Computed values

1. AuPtLaCa [No. 216]: DFT-r2SCAN interband imaginary permittivity ε″ at 0.5 eV 83, interband imaginary permittivity ε″ at 0.75 eV 21, interband imaginary permittivity ε″ at 1 eV 9.1, interband imaginary permittivity ε″ at 1.25 eV 6.8, interband imaginary permittivity ε″ at 1.5 eV 6.4, interband imaginary permittivity ε″ at 2 eV 11